Calculated properties

Calculations on aluminum substituting for silicon (AlSi) (site 5 of 5) in ordered TiSi0.875Ge0.125 in P2/m, No. 10 (on 1 of 14 sublattice sites) with r2SCAN+D3(BJ) yield a density of states within about 0.4 eV of the Fermi energy of 0.533 states/eV per atom.

Calculations on Hf8AlGe3 in P422, No. 89 with TPSS yield a density of states within about 0.4 eV of the Fermi energy of 0.523 states/eV per atom.

With DFT (PBEsol), we obtain for O substituting for N (next to 2 Ti and 4 Zr) in Zr4TiCN4 in Immm (12.5% O) a density of states within about 0.4 eV of the Fermi energy of 0.330 states/eV per atom.

Calculations on a neutral gallium-site vacancy (VGa) (4-fold site) in PtZnGa2Al2 in R3m, No. 160 (24 atoms per supercell) with DFT (PBEsol) yield a density of states within about 0.4 eV of the Fermi energy of 0.367 states/eV per atom.

Calculations on a neutral Ti-on-Sn antisite in TiSn2Se6 in R-3 (36-atom cell) with optB88-vdW yield a density of states within about 0.4 eV of the Fermi energy of 0.417 states/eV per atom.

With r2SCAN meta-GGA, we obtain for Ti2NbVSi8 in Pmm2, No. 25 a density of states within about 0.4 eV of the Fermi energy of 0.386 states/eV per atom.

Calculations on neutral titanium on the barium site (TiBa) in Ba2TiNbO6 in P4/mmm, No. 123 (30 atoms per supercell) with r2SCAN meta-GGA yield a density of states within about 0.4 eV of the Fermi energy of 0.270 states/eV per atom.

Calculations on a neutral Co-on-Fe antisite (site 2 of 4) in Fe7Co6Ni in P2/m (28-atom cell) with DFT (PBE) yield a density of states within about 0.4 eV of the Fermi energy of 0.815 states/eV per atom, a spin polarization P close to the Fermi level of -61.48 %, a total magnetization of the cell of 60.44 μ_B and a maximum local spin moment of 2.824 μ_B.

Calculations on a neutral tungsten-site vacancy (VW) in NbWS4 in P-6m2, No. 187 (24 atoms per supercell) with optB86b-vdW yield a density of states within about 0.4 eV of the Fermi energy of 0.672 states/eV per atom.

With r2SCAN meta-GGA, we obtain for NbTa2VSe8 in P-1 (remark: not the ground state) a density of states within about 0.4 eV of the Fermi energy of 0.447 states/eV per atom, a spin polarization P close to the Fermi level of 33.32 %, a maximum local spin moment of 2.066 μ_B and an enthalpy of mixing ΔH_mix from the C2/m end members NbV3Se8 and NbTa3Se8 of -30.13 meV/atom.

Calculations on MnB2 in P6/mmm with WC yield a density of states within about 0.4 eV of the Fermi energy of 0.256 states/eV per atom and a maximum local spin moment of 2.117 μ_B. As measured, MnB2 (P6/mmm) has an ordered moment of 2.6 μB (for Mn, 77 K).

Calculations on B2 IrAl in Pm-3m with DFT (PBE) (remark: doubtful) yield a density of states within about 0.4 eV of the Fermi energy of 0.256 states/eV per atom.

With PW91, we obtain for neutral interstitial nitrogen (N_i) in rocksalt HfN (32 atoms per supercell) a density of states within about 0.4 eV of the Fermi energy of 0.290 states/eV per atom.

Calculations on V5B2Si in Fmmm with r2SCAN meta-GGA yield a density of states within about 0.4 eV of the Fermi energy of 0.399 states/eV per atom.

Calculations on MgSi2 in R-3m with LAK (remark: doubtful) yield a density of states within about 0.4 eV of the Fermi energy of 0.186 states/eV per atom.

With DFT-LDA, we obtain for MgInAl2Si2 in Pmn2_1, No. 31 a density of states within about 0.4 eV of the Fermi energy of 0.342 states/eV per atom.

Calculations on In substituting for Si (site 1 of 2) in TaNbSi2C4 in P3m1 (1 in 8) with DFT (PBEsol) yield a density of states within about 0.4 eV of the Fermi energy of 0.345 states/eV per atom.

With DFT (PBEsol), we obtain for a two-dimensional crystal of WTiTe2Se2 a density of states within about 0.4 eV of the Fermi energy of 0.599 states/eV per atom and a mixing enthalpy ΔH_mix with respect to WTiTe4 and WTiSe4 in the same 2D structure of -13.30 meV/atom.

With r2SCAN+rVV10, we obtain for HfZr2TiTe8 in P2/m, No. 10 (remark: doubtful: the average over energy may be far from the value at the Fermi level itself, and can even change the other way) a density of states within about 0.4 eV of the Fermi energy of 0.293 states/eV per atom.

With DFT (PBE), we obtain for GaSb in I-4m2, No. 119 a density of states within about 0.4 eV of the Fermi energy of 0.432 states/eV per atom.

With DFT (PBE), we obtain for Co3Ag3Sn2 in Pmm2, No. 25 a density of states within about 0.4 eV of the Fermi energy of 0.980 states/eV per atom, a spin polarization P close to the Fermi level of -58.82 % and a maximum local spin moment of 1.431 μ_B.

With WC, we obtain for germanium substituting for silicon (GeSi) (site 2 of 4) in TiPt3Si4 in Pm, No. 6 (on 1 of 16 sublattice sites) a density of states within about 0.4 eV of the Fermi energy of 0.492 states/eV per atom.

With r2SCAN meta-GGA, we obtain for N substituting for O (next to 2 Nb) in Ba2RuNbO6 in P4/mmm (16.7% N) a density of states within about 0.4 eV of the Fermi energy of 0.456 states/eV per atom.

With DFT (PBE), we obtain for NbW3B4 in Amm2, No. 38 a density of states within about 0.4 eV of the Fermi energy of 0.370 states/eV per atom.